DFT results

GGA-PBEsol run on Bi4 Gd3 La1 Y4 (C2/m) finished: atomic volume = 29 Å^3/atom
GGA-PBEsol run on Nb11 Os1 (Immm) finished: atomic volume = 17 Å^3/atom
GFN1-xTB (tight binding) run on Al5 As2 N1 P2 (R3m) finished: atomic volume = 20 Å^3/atom
GGA-PBEsol run on Ga6ScAlO12 (R-3) finished: atomic volume = 10 Å^3/atom
rev-vdW-DF2 run on Cu1 Ge1 Rh2 (Fm-3m) finished: atomic volume = 14 Å^3/atom
GGA-PBEsol run on As1 Ca1 Li1 (I4/mmm) finished: atomic volume = 21 Å^3/atom
r²SCAN run on Li3 Na1 O2 (P-4m2) finished: atomic volume = 10 Å^3/atom
TM run on Al1 As1 In2 P2 (P3m1), -3% biaxial strain in the (0001) plane finished: atomic volume = 23 Å^3/atom